DFT results

Formula  Symmetry  Theory  Result
Sr2CuCl6  P21/c  r2SCAN+U+rVV10  nearest neighbours (Cu–Cl) 2.28 Å; nearest neighbours (Sr–Cl) 2.93 Å
NiScC₂  Amm2, #38  r²SCAN  nearest neighbours (C–C) 1.36 Å; nearest neighbours (Ni–C) 1.88 Å; nearest neighbours (Sc–C) 2.48 Å
MgCu5Au7  Imm2  r²SCAN  nearest neighbours (Cu–Cu) 2.52 Å; nearest neighbours (Cu–Au) 2.59 Å; nearest neighbours (Mg–Au) 2.91 Å
HgBaSbF  P4/nmm, #129  r2SCAN+rVV10  nearest neighbours (Ba–F) 2.68 Å; nearest neighbours (Hg–Sb) 2.93 Å
NdH₂Br  R-3m, #166  r2SCAN+rVV10  nearest neighbours (Nd–H) 2.27 Å; nearest neighbours (Nd–Br) 3.00 Å
V₂Bi₃TlO₁₀  P1, #1  r²SCAN  nearest neighbours (V–O) 1.65 Å; nearest neighbours (Bi–O) 2.14 Å; nearest neighbours (Tl–O) 2.66 Å
Sc₂ZnTe₄ spinel  -  r2SCAN+rVV10  nearest neighbours (Zn–Te) 2.64 Å; nearest neighbours (Sc–Te) 2.91 Å
Co₁₀GeB₃  Fm-3m, #225  r²SCAN  nearest neighbours (Co–B) 2.04 Å; nearest neighbours (Co–Ge) 2.33 Å
Mo₂YLaO₈  I-4, #82  r2SCAN+U  nearest neighbours (Mo–O) 1.85 Å; nearest neighbours (Y–O) 2.35 Å; nearest neighbours (La–O) 2.44 Å
Ti11Se4  C2/m  r²SCAN  nearest neighbours (Ti–Se) 2.51 Å; nearest neighbours (Ti–Ti) 2.69 Å
CuNi₅Mg₆  Cmmm, #65  r²SCAN  nearest neighbours (Mg–Ni) 2.60 Å; nearest neighbours (Mg–Cu) 2.64 Å
CoAu2F8  C2/m  r2SCAN+U+rVV10  nearest neighbours (Co–F) 1.76 Å; nearest neighbours (Au–F) 1.97 Å
CuK₃Cs₂As₂  P6₃/mmc, #194  r2SCAN+rVV10  nearest neighbours (Cu–As) 2.30 Å; nearest neighbours (K–Cu) 3.33 Å; nearest neighbours (K–As) 3.35 Å; nearest neighbours (Cs–As) 3.73 Å
BaCaH₂P₂O₈  P2₁/c, #14  r²SCAN  nearest neighbours (H–O) 1.02 Å; nearest neighbours (P–O) 1.52 Å; nearest neighbours (Ca–O) 2.35 Å; nearest neighbours (Ba–O) 2.68 Å
Au₃Ag₅S₄  P1, #1  r²SCAN  nearest neighbours (Au–S) 2.32 Å; nearest neighbours (Ag–S) 2.52 Å
Sn₃AuY₃  C2/m, #12  r²SCAN  nearest neighbours (Au–Sn) 2.74 Å; nearest neighbours (Sn–Sn) 2.99 Å; nearest neighbours (Y–Sn) 3.07 Å